Gd2Ti4O11 (C2/c) by r2SCAN → 2p orbital population per O atom (occupied states) 4.9, band center ε_2p − E_VBM of occupied O states -1.94 eV
ScAuZn3 (Imm2) by r2SCAN → mean Sc Bader volume 11.7 Å³, mean Au Bader volume 24.0 Å³, mean Zn Bader volume 15.6 Å³